Computed values

capacitor at V = 0 (film: wurtzite Al0.75Y0.25N (0001), both electrodes: NbN (111) with N termination), 8 cation planes thick, ordered alloy with zigzag chains of the rarer cation, rock-salt NbN strained to fit the film, abrupt single-domain model, at the interface that the polarization points toward
functional: r2SCAN+rVV10
remark: not checked against measurements; the electrode is strained by up to 7.4%; an electrode reconstructed
interfacial separation (outermost film cations to first electrode plane): 2.01 Å
corrugation of the electrode plane nearest the film: 0.31 Å
total Bader charge in the interface-side half of the electrode slab: -4.44 e/nm²
avg. Bader charge, outermost film N: -2.27 e
furthest extent of the film's nitrogen beyond its last cation layer towards the electrode: -0.40 Å

an α-In2Se3-type monolayer of In2S3, in a form that is polar, but stacked as AbBaC, on the polar form's lattice
functional: r2SCAN+rVV10
remark: not checked against measurements
ΔE_tot w.r.t. the polar polymorph: 4.96 meV per 5-atom cell

bare Mo(110) surface, C atom (in C4F4; bonded to 2 F and C, and to Mo of the surface) of reacted hexafluorobutadiene (split into C4F4 (on Mo) and 2 × F (on Mo)), coverage 0.89 per nm²
functional: r2SCAN on r2SCAN+rVV10 geometries
remark: other products may be lower
C Bader charge (ground state): 0.72 e
Bader atomic charge q(C) in the core-hole final state, hole charge counted: -0.04 e
number of electrons gained by the adsorbate on core-hole formation from Bader analysis, which overestimates the charge transfer: 0.89

O on N's site in a stack of monoclinic HfO2(010) between TiN(001) electrodes with 3.7 more O per nm², in the electrode's outer plane at interface 1, at a site bonded to 5 Ti, 9.4×10¹³ per cm²
functional: LAK
remark: one site in one model; not checked against measurements
E_form (EF = electrode Fermi level, μ referenced to molecular O2 and N2): -2.40 eV

O-Ru(CO)3(tmm·H)* on amorphous Ta2O5 (4.7 OH nm⁻²) formed by chemisorption of Ru(tmm)(CO)3 at a surface O-H site, H2 adsorbed, 1.27 nm² cell
functional: rev-vdW-DF2//r2SCAN+rVV10
remark: not checked against measurements; one patch of a glass that a learned potential made; the slab has a lower form
molecular adsorption energy (negative if bound): -0.26 eV

AlN (wurtzite), B content 4.17% of cation sites, (0001) film at +3% biaxial strain, one quasi-random Al46B2N48 cell, lowest unconstrained path found for polarization reversal in 48 formula units
functional: HSE06 on r2SCAN+rVV10 geometries
remark: not checked against measurements
polarization switching barrier: 72.6 meV per formula unit

anatase (titania), substitutional iron impurity at the titanium site (Fe_Ti), charge +1, spin 3/2, about D2d symmetry, nucleus: O with 1 Fe at 1.85 Å and 2 Ti at 1.98 Å, 1.85 Å from the atom with the most spin, mean of 2 alike
functional: r2SCAN on HSE06 geometries
remark: a lower, rearranged state exists; in a test radical the isotropic part was over 25% off the all-electron value
isotropic hyperfine interaction with the oxygen-17 nucleus: -5.09 MHz
¹⁷O dipolar hyperfine coupling T (A∥ = a_iso + 2T): -6.75 MHz

one Pt-for-Si substitution 0.4 Å deep in TaSi2(10-12) with Si termination
functional: BEEF-vdW on rescaled rev-vdW-DF2 geometries
remark: the same calculation in rev-vdW-DF2 missed its lab check on pure metals
substitution energy of Pt for Si relative to bulk Pt and bulk Si: 0.25 eV
solute segregation energy (zero at the corresponding site 4.2 Å deep, negative where this site is more stable): -0.78 eV

isolated Mo adatom on Cu(111) with 25% Zr in the top layer
functional: r2SCAN+rVV10
remark: this method missed its lab check on metal adatoms; the added element's arrangement is assumed
Eb of the adatom relative to the free atom (negative = bound): -2.904 eV

single Sb atom inserted into an amorphous SiN:H network with 20 at.% H, charge +1, Fermi level at mid-gap, mean over cells' lowest sites
functional: DFT-r2SCAN
remark: not checked against measurements; the glass is a bond-switching model; the guest binds to a flaw of the glass in some cells
formation energy with μ_Sb = E(bulk Sb): 2.53 eV
formation energy with μ_Sb set to the energy of an isolated Sb atom: -0.01 eV

cubic ruthenium aluminide (Pm-3m), substitutional cobalt impurity at the ruthenium site (Co_Ru), rich limits set by the pure elements or spontaneous vacancies, ignoring other compounds
functional: DFT-r2SCAN
remark: not checked against measurements
dissolution energy of Co from bulk Co (Ru-rich): 0.40 eV
dissolution energy of Co from bulk Co (Al-rich): -1.02 eV

dissociation of adsorbed CH2OH into CHOH* and H* on Si-terminated t-MoSi2(112) (tetragonal)
functional: RPBE//rev-vdW-DF2
remark: not checked against measurements; the surface itself rearranges
ΔE_rxn (species adsorbed separately): 0.36 eV

orthorhombic HZO (Cmmm), substitutional bismuth impurity at the zirconium site (Bi_Zr), with the pure elements as reservoirs
functional: rev-vdW-DF2 with HSE06 band edges
remark: not checked against measurements
formation energy (EF = Eg/2): 7.40 eV
energetically most favorable charge state, Fermi level halfway between VBM and CBM: -1 e

adlayer of cod molecules on the (211) surface of rhodium, 1.78 nm² cell, cod: 1,5-cyclooctadiene
functional: rev-vdW-DF2
remark: not checked against measurements; a forced packing, past saturation
average binding energy per adsorbate at 3.4 per nm², with negative meaning bound: -1.48 eV

O-terminated TiN(111) (1 ML of O on the sites of the next N layer, with H on one third of the O atoms), F atom (bonded to Ti of the surface; accepting an H bond from O) of reacted ClF3 (split into Cl (on Ti), 2 × F (on Ti) and HF (with H from the slab, with no bond to the surface)), coverage 1.08 per nm²
functional: PBEsol ΔSCF on r2SCAN+rVV10 geometries
remark: its lab check passed, but had no case like this; an idealized termination; other products may be lower
BE(F 1s) relative to the Fermi edge with single-line experimental calibration: 684.51 eV

pristine TiN(100) against an amorphous SiO2 surface carrying 4.1 OH groups per nm², initial uptake of bis(tert-butylimido)bis(dimethylamido)molybdenum after the inhibitor acetylacetone (enol) (100 Pa; a layer with a one-molecule gap in each cell wherever it stays), precursor at 10 Pa
functional: transition-state theory on optB88-vdW//r2SCAN+rVV10 (no better than guessing on published processes)
remark: r2SCAN+rVV10 missed its lab check on sticking probabilities; first steps on ideal surfaces, not a film's selectivity; one patch of a glass that a learned potential made; the slab has a lower form; this approach missed its lab check on selectivity; uptake on SiO2 may be too high; uptake on TiN(100) is rough
lg of the uptake rate on TiN(100) relative to that on SiO2, at 150 °C: -28.7
lg of the uptake rate on TiN(100) relative to that on SiO2, at 250 °C: -25.3
lg of the uptake rate on TiN(100) relative to that on SiO2, at 350 °C: -23.0

added La atom in a-Si2N2O, charge +3, Fermi level at mid-gap, mean over cells' lowest sites
functional: DD-PBE0 on r2SCAN geometries
remark: not checked against measurements; a learned potential made the glass; the guest binds to a flaw of the glass in some cells
formation energy with μ_La set to the energy of an isolated La atom: -4.76 eV

tetragonal (P42/nmc) Hf0.5Zr0.5O2 with Be on 3.12% of the cation sites and compensating vacancies on 1.56% of the O sites, clamped to the polar phase's (111) plane at -2% biaxial strain, in its own lowest orientation, one quasi-random Zr16Hf15BeO63 cell
functional: r2SCAN+rVV10
remark: this method missed its lab check; the tetragonal cell is distorted, and is tetragonal only on average
direction-averaged clamped-strain static permittivity: 32.2
clamped static out-of-plane κ for a fourfold axis about 55° to the film normal: 29.1
lowest principal static κ at fixed strain: 17.9
intermediate principal value of the clamped static dielectric tensor: 32.8
largest principal static dielectric constant at fixed strain: 45.8

amorphous InGaZnO4 (cooled at 270 K/ps), O atom (bonded to 1 In, 1 Ga and 1 Zn at 1.84 to 2.04 Å), defect-free, quenched sample 1
functional: HSE06 on r2SCAN geometries
remark: such values missed their lab check; a learned potential made the glass
NQCC C_Q for ¹⁷O: 6.05 MHz

bare Ir(111) surface, C atom (in CH3; bonded to 3 H, and to Ir of the surface) of the adsorbed product of the step InMe3 → InMe2* + Me*, coverage 0.98 per nm²
functional: r2SCAN ΔSCF on r2SCAN+rVV10 geometries
remark: not checked against measurements; the product may have lower forms
EB(C 1s) + Φ(adsorbate-free surface) − EB(C 1s, C bonded to 3 H and In in gas-phase InMe3): -0.99 eV
initial-state part of the C 1s shift (relative to C bonded to 3 H and In in gaseous InMe3, after adding the adsorbate-free surface's work function): 1.59 eV
final-state (screening) part of the C 1s shift (relative to C bonded to 3 H and In in gaseous InMe3, after adding the adsorbate-free surface's work function): -2.58 eV

amorphous phase of In-Ga-Zn-O with 2:1:3 cation stoichiometry, In atom (bonded to 4 O at 2.03 to 2.20 Å), defect-free, quenched sample 2
functional: HSE06 on r2SCAN geometries
remark: such values missed their lab check, which had only other elements; a learned potential made the glass
indium-115 quadrupolar coupling C_Q: 249 MHz

gas-phase dissociative electron attachment e⁻ + IrCp(CO)(NCMe) → Ir(CO)(NCMe) + Cp⁻, NCMe: acetonitrile
functional: B2GP-PLYP-D3(BJ)//ωB97X-D3(BJ)
remark: not checked against measurements
thermodynamic threshold (T = 0 K): 1.50 eV

(111) surface of silicon with one Cl atop every top-layer Si atom, etch step (*Si)3SiCl + HF(g) → (*Si)2SiClF + *SiH (HF breaking the Si-Si back bond), 1.15 nm² cell
functional: RPBE//r2SCAN+rVV10
remark: r2SCAN+rVV10 missed its lab check on barriers; a higher saddle may lie on the way; other bonds change too
intrinsic activation energy (relative to the adsorbed reactant): 2.65 eV
TS energy relative to separated reactants: 2.66 eV
energy barrier for the back reaction: 1.78 eV

hexagonal rhenium (P6_3/mmc), 1/3[1-100](0001) slip, under 3% compressive strain along the plane's normal, counting the work against that constant stress
functional: DFT-r2SCAN
modulus of the Burgers vector for this slip: 1.593 Å

reaction Ru(tmm)(CO)3* → Ru(CO)3* + tmm* on Ru(0001) precovered with 10.1 H per nm², 1.59 nm² cell, tmm: trimethylenemethane
functional: RPBE//rev-vdW-DF2
remark: an adsorbed state may be short-lived; the search may have missed a lower arrangement of the layer; DFT didn't follow the whole path
Ea from the adsorbed reactant: 0.67 eV

CH3OH(ad) → CH2OH(ad) + H(ad) on β-Mo2N(001) (Mo/N-terminated)
functional: harmonic transition-state theory on rev-vdW-DF2
remark: this method missed its lab check on barriers
log10 of the rate constant of the forward reaction in s⁻¹ at 200 °C: 4.7
log10 of the rate constant of the forward reaction in s⁻¹ at 300 °C: 5.9
log10 of the rate constant of the forward reaction in s⁻¹ at 400 °C: 6.8
log10 of the reaction probability per incident gas molecule at 300 °C: -2.1

isolated neutral Au–Au diatomic system, lowest electronic state found
functional: scalar-relativistic r2SCAN
relative energy E_rel of the second-lowest vs. the lowest electronic configuration found at 0.45 Å: 0.84 eV
relative energy E_rel of the second-lowest vs. the lowest electronic configuration found at 0.5 Å: 0.37 eV
relative energy E_rel of the second-lowest vs. the lowest electronic configuration found at 1.1 Å: 0.38 eV
relative energy E_rel of the second-lowest vs. the lowest electronic configuration found at 1.2 Å: 0.76 eV
relative energy E_rel of the second-lowest vs. the lowest electronic configuration found at 1.3 Å: 0.26 eV

gas-phase reaction GaH2(iPr) → GaH2 + iPr
functional: ωB97M(2)//PBE0-D3(BJ)
remark: not checked against measurements
ΔH_diss(298 K) of the bond: 283.6 kJ/mol

a-Si3N4 with 4.3 NH2/nm² and 4.3 NH/nm², reaction Ru(PhEt)(Et-chd) → Ru(PhEt)* + Et-chd (Ru(PhEt)(Et-chd) = (1-ethyl-1,4-cyclohexadiene)(ethylbenzene)ruthenium) at a full inhibitor layer of acetylacetone (enol) (bound by Hacac + NH2* → C5H7O2* + NH3; 3.4 per nm²), 1.16 nm² cell
functional: rev-vdW-DF2//r2SCAN+rVV10
remark: not checked against measurements; crowded by its periodic images; from a constrained structure, not a true saddle; its edge-sharing tetrahedra may be unusually reactive; one patch of a glass that a learned potential made; the slab has a lower form
Ea from the adsorbed state: 5.79 eV

transition state for N diffusion into Al/Sc-terminated Al3Sc(111), the most weakly bound atom of an adsorbed layer of 4.6 N atoms/nm² (4 per cell), with the others left on the surface, between its most stable site up to 2.15 Å deep and that 2.15 to 4.3 Å deep
functional: rev-vdW-DF2
ν⊥(N) (lower of two modes perpendicular to the path, fixed host): 321 cm^-1
ν⊥(N) (higher of two modes perpendicular to the path, fixed host): 727 cm^-1

B2H6 adsorbed on hydroxylated wurtzite ZnO(10-10), with 3.0 terminal OH, 3.0 bridging OH and 3.0 H2O per nm², coverage 0.75 per nm², intact
functional: r2SCAN+rVV10
remark: at best metastable, as a reacted form is lower in r2SCAN+rVV10
q_ads (Bader, net): 0.00 e
change in vacuum level on adsorption: 0.01 eV

gaseous ZrCl2(NMe2)⁺, cation of: dichloro(dimethylamido)zirconium
functional: ωB97M-V//ωB97X-D3(BJ)
GS spin multiplicity: 1